Calculated properties

Within r²SCAN+rVV10 with HSE06 band edges, monoclinic HfZrO₄(102) [ferroelectric hafnia (210)] on top of SiSe₂(100) is found to have a valence offset (film less substrate) of -1.06 eV and a conduction offset (film less substrate) of 2.00 eV.

NbIr(100)/Bi₂Al₄O₉(010) was studied in r²SCAN+rVV10 with HSE06 band edges (remark: this method failed a lab check: a barrier's change between two metals on one substrate), where its electron barrier equals 0.43 eV and its hole barrier equals 3.43 eV.

Within r²SCAN+rVV10 with dielectric-dependent hybrid r²SCAN band edges, P-4m2 AlInP2(100) [zincblende (110)] on I-42d CuAlSe2(110) (remark: not checked against measurements) is found to have a valence offset (film less substrate) of 0.11 eV and a conduction offset (film less substrate) of -0.08 eV.

Within DFT (r2SCAN), a ScCo/GaSb(110) Schottky contact is found to have an interface energy of 0.25 J/m².